With r²SCAN ΔSCF on r²SCAN+rVV10 geometries, we obtain for an N atom (in C2H6N; bonded to 2 C, and to Si of the surface) of reacted SiMe2(NMe2)2 (split into C4H12NSi (on Ge and Si) and C2H6N (on Si)) on buckled-dimer Si0.5Ge0.5(100)p(2×2) surface without adsorbates (coverage 0.82 × 10¹⁴ cm⁻²) (remark: not checked against measurements; one random arrangement of the alloy; other products may be lower) a N 1s BE shift referenced to N attached to 2 C and one Si in BDMADMS vapor of -0.45 eV, an initial-state N 1s binding-energy shift vs. N bound to 2 C and Si in gas-phase bis(dimethylamino)dimethylsilane of 1.52 eV and a relaxation part of the N 1s BE shift with respect to N bonded to 2 C and one Si in gas-phase BDMADMS of -1.97 eV. Calculations on the gas-phase reaction Mo(CO)5(OH2) → Mo(CO)5 + H2O with PBE0-D3(BJ) (remark: this method missed its lab check) yield a bond dissociation energy at 298 K (as an enthalpy) of 73.6 kJ mol⁻¹ and a reaction entropy ΔS_r (298 K, 1 bar) of 117 J/(mol K).